Calculations on a (100) film of Ta4N5 (about 14 Å thick, with O for the outermost N) with DFT (PBEsol) yield a workfunction of 3.09 eV.
With HISS, we obtain for a (100)-oriented La3Pd surface (space group #62) (10.8 Å film) a workfunction of 2.92 eV.
Calculations on a (100)-oriented VPd5Au2 surface (space group #139) (5.9 Å film) with hybrid DFT (HSE06) (remark: doubtful) yield a workfunction of 4.79 eV.
Calculations on a (010)-oriented ScPt2Si surface (space group #63) (14.6 Å film) with DFT (PBEsol) yield a workfunction of 3.69 eV.
With hybrid DFT (HSE06), we obtain for a (010)-oriented Al2Cu surface (space group #11) (7.0 Å film) a workfunction of 4.13 eV.
With hybrid DFT (HSE06), we obtain for a (10-11)-oriented MgNi2In4 surface (space group #166) (11.1 Å film) a workfunction of 3.84 eV.
Calculations on the (0001) surface of Au2AgZn4 (space group R-3m) (20.7 Å film) with hybrid DFT (HSE06) yield a workfunction of 4.07 eV.
Calculations on a (001)-oriented RuRh2 surface (space group #139) (11.3 Å film) with hybrid DFT (HSE06) yield a workfunction of 4.74 eV.
With r2SCAN+SOC, we obtain for a (100)-oriented BaZn2AsSb surface (space group #129) (7.3 Å film) a workfunction of 3.67 eV.
Calculations on the (010) surface of In4GaTe3Se2 (space group R3m) (8.4 Å film) with DFT (r2SCAN) yield a workfunction of 4.59 eV.
With hybrid DFT (HSE06), we obtain for a (001)-oriented TaNb3O8 surface (space group #71) (7.0 Å film) (remark: doubtful: the cell may not be fully relaxed) a workfunction of 4.30 eV.
With DFT (PBEsol), we obtain for a (110)-oriented Y5PtZn4 surface (space group #123) (10.0 Å film) a workfunction of 3.45 eV.
Calculations on a (100)-oriented SrMgHfPt2 surface (space group #119) (8.7 Å film) with r2SCAN+SOC yield a workfunction of 3.35 eV.
Calculations on a (11-20)-oriented Co5Pd3 surface (space group #156) (3.9 Å film) with HISS (remark: doubtful: the run may have ended in a false, metastable or unconverged electronic or spin state) yield a workfunction of 4.39 eV.
Calculations on a (100) thin film of YRh2B2C (about 8 Å thick, with Ir for the outermost Rh) with hybrid DFT (HSE06) (remark: doubtful) yield a workfunction of 4.50 eV.
Calculations on a (101)-oriented TaPt4 surface (space group #87) (13.3 Å film) with DFT (r2SCAN) yield a workfunction of 5.09 eV.
Calculations on a (001)-oriented BaPdZn2 surface (space group #63) (11.3 Å film) with r2SCAN+SOC yield a workfunction of 3.46 eV.
With hybrid DFT (HSE06), we obtain for a (110)-oriented Mg5Ni surface (space group #123) (6.6 Å film) a workfunction of 3.63 eV.
Calculations on a (11-20)-oriented In2PAs surface (space group #187) (5.8 Å film) with MS-B86bl yield a workfunction of 5.01 eV.
Calculations on a (100)-oriented Pd8SbSe2 surface (space group #12) (7.0 Å film) with r2SCAN+SOC yield a workfunction of 4.72 eV.
With DFT (r2SCAN), we obtain for a (101)-oriented Co4Zn surface (space group #87) (8.9 Å film) a workfunction of 4.19 eV.
With HSEsol, we obtain for a (110)-oriented Hf3Mn2Pd surface (space group #123) (6.7 Å film) a workfunction of 4.04 eV.
Calculations on a (001)-oriented LaPtAl surface (space group #62) (11.7 Å film) with DFT (PBEsol) yield a workfunction of 2.84 eV.
With hybrid DFT (HSE06), we obtain for a (100)-oriented Nb4CrN5 surface (space group #87) (3.4 Å film) (remark: doubtful) a workfunction of 2.79 eV.
Calculations on a (0001)-oriented BaPb3 surface (space group #166) (5.7 Å film) with DFT (PBEsol) yield a workfunction of 2.74 eV.
Calculations on a (10-10)-oriented Ta2NbP3 surface (space group #155) (8.2 Å film) with DFT (PBEsol) yield a workfunction of 4.17 eV.
Calculations on the (010) surface of Mo2C (space group Pnnm) (10.4 Å film) with r2SCAN+SOC yield a workfunction of 3.74 eV. When Mo2C (phase not stated) is measured, the work function is 4.74 eV.
With DFT (r2SCAN), we obtain for a (10-10)-oriented ZrIrP surface (space group #189) (22.1 Å film) a workfunction of 3.25 eV.
With DFT (r2SCAN), we obtain for a (100)-oriented tetragonal Heusler MnRh2Sb surface (4.1 Å film) a workfunction of 4.28 eV.
Calculations on a (110)-oriented NbPd surface (space group #123) (7.9 Å film) with DFT (LDA) yield a workfunction of 4.60 eV.
Calculations on a (10-10)-oriented Ca2Pd6Sb3 surface (space group #189) (19.7 Å film) with r2SCAN+rVV10+SOC yield a workfunction of 3.94 eV.
With hybrid DFT (HSE06), we obtain for a (100)-oriented SrAu3Si2 surface (space group #12) (14.6 Å film) a workfunction of 3.73 eV.